ZrCu8In3 (R3m, rhombohedral)
functional: r2SCAN+rVV10
B0: 135 GPa

(11-23)-oriented NaTi8O13 surface (R-3, rhombohedral)
functional: r2SCAN
surface energy γ: 0.9 J/m2

Ag2CdSnTe2Se2 (P1, triclinic), temperature: 300
functional: Boltzmann equation in r2SCAN+rVV10
directionally averaged lattice thermal conductivity κL at 300 K from the r2SCAN phonon BTE: 0.61 W/(m·K)
lowest directional κL at 300 K (r2SCAN+vdW): 0.57 W/(m·K)
r2SCAN+rVV10 anisotropy ratio (max/min) of the lattice thermal conductivity at 300 K: 1.15
r2SCAN+vdW average phonon linewidth-to-frequency ratio at 300 K: 7.4 %
r2SCAN BTE coherent share of κ_lat at 300 K: 17.06 %

BaNb2O6 (Pmma, orthorhombic)
functional: r2SCAN
frequency of the highest optical mode at q = 0 neglecting LO–TO splitting: 841 cm^-1

icosahedral boron arsenide (B6As), gap: HSE06, wavelength: 365, pitch: 164, height: 292
functional: an index that was given by hand
remark: with an index that was given by hand
zone efficiency of a planar lens at 365 nm: 89 %
Re(ñ) of the film at 365 nm: 2.75
optical constant k of the film at 365 nm: 0.00

(10-12)-oriented SrAlSi surface (P-6m2, hexagonal)
functional: PBEsol
surface energy γ: 1.0 J/m2

(0 0 1)-oriented Hf2AlGe3 surface (Amm2, orthorhombic)
functional: r2SCAN
surface energy γ: 1.8 J/m2

Ba3ZnGa (Cmcm, orthorhombic)
functional: PBEsol
logarithmically averaged phonon energy ħω_log: 7.7 meV
λep⟨(ħω)²⟩: 30 meV²

Mg2Cd3TeS4 (I-4m2, tetragonal)
functional: a photodiode's simulation (drift-diffusion, with HSE06's gap and AMSET on r2SCAN's bands)
PD bandwidth: 3.83 GHz
bandwidth × quantum efficiency: 3.51 GHz
J_sat: 484.4 A/cm²
quantum efficiency η at λ = 670 nm: 92 %

Ho2NiSi (Amm2, orthorhombic)
functional: isotropic Eliashberg theory in PBEsol
superconducting critical temperature Tc from the isotropic Eliashberg equations: 0.2 K

DyAlO3 (Pnma, orthorhombic)
functional: Meep, on r2SCAN with the gap of HSE06
193 nm extinction ratio as a wire-grid polarizer: 0.2 dB
wire-grid transmission for the passed polarisation at 193 nm: 96 %

CuCdGaS3 (Cm, monoclinic)
functional: AMSET without the carriers' screening of phonons (r2SCAN's bands fitted to HSE06's, with spin-orbit coupling)
electron mobility at 900 K (AMSET): 68 cm2/V·s
peak n-type thermoelectric power factor S²σ at 900 K from AMSET: 5.8 μW/(cm K²)
Seebeck coefficient calculated with AMSET at 900 K and an electron concentration of 10¹⁹ cm⁻³: -232 μV/K
maximum n-type thermoelectric figure of merit at 900 K for an assumed κL: 0.40
electron mobility μe at 900 K along the second-highest-mobility axis (AMSET): 67 cm2/V·s
electron POP scattering rate at 900 K (undoped crystal): 109.5 per ps

Y3MoO6 (R-3, rhombohedral)
functional: Boltzmann equation in r2SCAN+U
remark: without scattering by spins
κ_lat anisotropy ratio (max/min) at 300 K from BTE calculations using r2SCAN with a Hubbard U correction: 1.18
lattice thermal conductivity along the least conductive direction at 300 K (BTE, r2SCAN+U): 13.85 W/(m·K)
r2SCAN+U BTE lattice thermal conductivity κ_lat at 300 K, averaged over x, y and z: 15.53 W/(m·K)

WO3 (Pbcm, orthorhombic)
functional: MPB, on r2SCAN with the gap of HSE06
lower wavelength bound of a waveguide's anomalous-dispersion regime: 770 nm

IrCu2Al7 (P4/mnc), (112) surface
functional: r2SCAN
surface energy γ: 1.4 J/m2

antifluorite Mg2Ge (Fm-3m, cubic)
functional: r2SCAN+rVV10
crystallographic density Dx: 3.14 g/cc
decomposition energy ΔEd (compound minus competing phases): -94 meV/atom
cohesive energy per atom: 2.91 eV atom⁻¹
measured: density 3.09 g/cm³ (298 K)